Computed values

* L12 NbZn3: DFT (PBEsol) elastic tensor component C44 100.8 GPa, intraband plasma frequency ω_p (isotropic average) 4.593 eV, directionally averaged resistivity–mean free path product 14.64 10⁻¹⁶ Ω m², Poisson's ratio (Hill) 0.257, longitudinal acoustic velocity (polycrystalline average) 5.493 km/s, polycrystalline transverse sound velocity 3.141 km/s
* Y2In3Al2N7 in R3m: PET-OMAD-S+D3(BJ) (machine-learned potential) elastic tensor component C44 97.96 GPa, Poisson's ratio (Hill) 0.276, longitudinal acoustic velocity (polycrystalline average) 6.881 km/s, polycrystalline transverse sound velocity 3.826 km/s, θ_D from elastic constants 560.9 K